First-principles data

Calculations on the gas-phase reaction RhCp(chd) + NH3 → Rh(NH2)(chd) + CpH (chd: 1,3-cyclohexadiene) with r2SCAN-D4//PBE0-D3(BJ) (remark: not checked against measurements) yield a reaction enthalpy at 298 K of 189.6 kJ/mol.
Calculations on the gas-phase reaction SiF(CH3)3 → SiF(CH2)(CH3)2 + H with rev-vdW-DF2//PBE0-D3(BJ) (remark: not checked against measurements) yield a reaction enthalpy at 298 K of 424.6 kJ/mol.
Calculations on the gas-phase protolysis Rh(C2H4)2Cp + HI → Rh(C2H4)2I + CpH with r2SCAN-D4//ωB97X-D3(BJ) (remark: the same calculation in ωB97M-V missed its lab check on transition metals' reaction enthalpies) yield a reaction enthalpy at 298 K of 65.9 kJ/mol.
Calculations on the gas-phase reaction cyclo[C(CH(CH3)2)CH2CH2C(CH3)CHCH] → cyclo[C(C(CH3)2)CH2CHC(CH3)CHCH] + H2 with ωB97M(2)//PBE0-D3(BJ) (remark: not checked against measurements) yield a reaction enthalpy at 298 K of 113.1 kJ/mol.
With PBE0-D3(BJ)//ωB97X-D3(BJ), we obtain for the gas-phase ligand-exchange reaction WCl6 + SiH3N(CH3)2 → W(N(CH3)2)Cl5 + SiH3Cl (remark: not checked against measurements) a reaction enthalpy at 298 K of -75.7 kJ/mol.
Calculations on the gas-phase reaction Ti(OEt)4 + NH3 → Ti(NH2)(OEt)3 + EtOH with r2SCAN-D4//PBE0-D3(BJ) (remark: not checked against measurements) yield a reaction enthalpy at 298 K of 73.3 kJ/mol.
Calculations on the gas-phase reaction RuCp(dmpd) + H2 → Ru(dmpd)H + CpH (dmpd: 2,4-dimethylpentadienyl) with r2SCAN-D4//PBE0-D3(BJ) (remark: not checked against measurements) yield a reaction enthalpy at 298 K of 283.7 kJ/mol.
Calculations on the gas-phase reaction TiBr4 + CH3OH → Ti(CH3O)Br3 + HBr with ωB97M-V//ωB97X-D3(BJ) (remark: this method missed its lab check on transition metals' reaction enthalpies) yield a reaction enthalpy at 298 K of -25.2 kJ/mol, a Gibbs energy of reaction at 100 °C and 1 bar of -30.2 kJ/mol, a Gibbs energy of reaction at 200 °C and 1 bar of -31.1 kJ/mol, a Gibbs energy of reaction at 300 °C and 1 bar of -32.0 kJ/mol and a Gibbs energy of reaction at 400 °C and 1 bar of -32.9 kJ/mol.
Calculations on the gas-phase reaction InCp3 + H2O → InCp2(OH) + CpH with ωB97M(2)//PBE0-D3(BJ) (remark: not checked against measurements) yield a reaction enthalpy at 298 K of 21.2 kJ/mol.
With PBE0-D3(BJ)//ωB97X-D3(BJ), we obtain for the gas-phase silylation Ru(acac)2(CO)2 + Si2H6 → Ru(SiH3)(acac)(CO)2 + SiH3OC(CH3)(CHC(CH3)(O)) (acac: acetylacetonate) (remark: not checked against measurements) a reaction enthalpy at 298 K of -32.1 kJ/mol.
With ωB97M-V//PBE0-D3(BJ), we obtain for the gas-phase reaction Hf(MeCp)2Me(OMe) → Hf(MeCp)2HMe + HCHO (remark: not checked against measurements) a reaction enthalpy at 298 K of 232.1 kJ/mol, a Gibbs energy of reaction at 298 K and 1 bar of 185 kJ/mol, a Gibbs energy of reaction at 500 K and 1 bar of 151 kJ/mol and a Gibbs energy of reaction at 700 K and 1 bar of 117 kJ/mol.
Calculations on the gas-phase reaction SiI3N(C(CH3)(NCH3))(CH3) → SiI3NHCH3 + CH3NCCH2 with optB88-vdW//PBE0-D3(BJ) (remark: not checked against measurements) yield a reaction enthalpy at 298 K of 151.9 kJ/mol.